Computed values

Compound  Symmetry  Case  Functional  Remark  Surface energy [J/m2]
vacancy-ordered double perovskite rubidium hexaiodopalladate  -  (111) slab, 6.4 Å thin film  MACE-MPA-0 (machine-learned potential)  -  0.03
Sn2Pt  P2_1/c  (010) slab, 13.1 Å thin film  PET-OMAD-S (machine-learned potential)  -  0.87
Fe4Mn3  I4/mmm  (001) slab, 9.8 Å thin film  r²SCAN+rVV10  doubtful: it includes the strain energy of another functional's geometry  1.26
AlPt2Mg  I4/mmm  (100) slab, 4.1 Å thin film  LDA  doubtful: it includes the strain energy of another functional's geometry  1.62
Al4CdAs4Se  R3m  (11-20) slab, 4.0 Å thin film  N12-SX  doubtful: it includes the strain energy of another functional's geometry  0.55
Mo2Ta5  I4/mmm  (101) slab, 9.6 Å thin film  HSEsol  doubtful: it includes the strain energy of another functional's geometry  3.20
D023 Ag3Mg  -  (100) slab, 10.2 Å thin film  HSE06  doubtful: it includes the strain energy of another functional's geometry  0.95
InPdPtCa  F-43m  (110) slab, 9.4 Å thin film  rev-vdW-DF2  doubtful: it includes the strain energy of another functional's geometry  0.83
AlCu5AgPt  R3m  (11-20) slab, 8.3 Å thin film  PBEsol  -  1.54
Al2GaP3  C222_1  (110) slab, 10.4 Å thin film  PBEsol  -  1.55
TaRh2Zn  I4/mmm  (100) surface, 4.1 Å film  r²SCAN+SOC  -  2.34
In2PdLa  Cmcm  (001) slab, 11.2 Å thin film  r²SCAN  -  1.07
PtSr2H6  Cmce  (110) slab, 7.7 Å thin film  vdW-DF-cx  doubtful: it includes the strain energy of another functional's geometry  0.82
Pt2BaSb2  C2/m  (110) slab, 14.3 Å thin film  LDA  doubtful: it includes the strain energy of another functional's geometry  0.92
trivanadium tetrasulfide  C2/m  (110) slab, 12.2 Å thin film  r²SCAN  not the ground state; doubtful: it includes the strain energy of another functional's geometry  0.83
β-CrRbCl3  -  (100) slab, 18.0 Å thin film  PBEsol  not the ground state  0.12